V2Ti4C3N3 (P3m1), neutral carbon on the nitrogen site (site 3 of 3), 48 atoms per supercell, pure elements as reference by r2SCAN meta-GGA → formation energy 1.40 eV